formula & case & functional & remark & defect effective U parameter centered on charge state +1 [eV] \\
\hline
W substituting for Si near the interface between Si$_{4}$O$_{5}$N$_{2}$ and Si(001) & layer: amorphous Si$_{4}$O$_{5}$N$_{2}$, distance from interface 2: 1.4 Å, bonded atoms: 1 N + 3 O & TASK & one site in one model; includes a wider rearrangement of the stack; the same calculation in HSE06 missed its lab check & 1.27 \\
oxygen vacancy near the a-La$_{2}$O$_{3}$/a-HfO$_{2}$ interface & layer: amorphous La$_{2}$O$_{3}$, distance from interface 2: 1.5 Å, bonded atoms: 1 Hf + 2 La & HSE06 & one site in one model; a lower structure may be missing; this method missed its lab check & 0.21 \\
O vacancy near the SiO$_{2}$/Si$_{0.75}$Ge$_{0.25}$(110) interface, with Si$_{0.75}$Ge$_{0.25}$ strained to Si & 2.4 Å from interface 1 in a-SiO$_{2}$, coordinated by 2 Si & TASK & one site in one model; not converged with the cell's size; the same calculation in HSE06 missed its lab check & -2.73 \\
an O vacancy near the interface of HfO2/SiO2 on Si(001) (model 2) & 1.0 Å into the amorphous SiO2 from interface 3, the second interface of SiO2 with HfO2, at a site bonded to 2 Si & HISS & one site in one model; not converged with the cell's size; the same calculation in HSE06 missed its lab check & -0.85 \\